Calculated properties

| Crystal | Space group | Functional | E_form [eV per atom] |
|---|---|---|---|
| KEuSiS4 | P2_1, monoclinic | revPBE | -1.25 |
| ZnSc2S4 | Fd-3m, cubic | DFT (PBE) | -1.61 |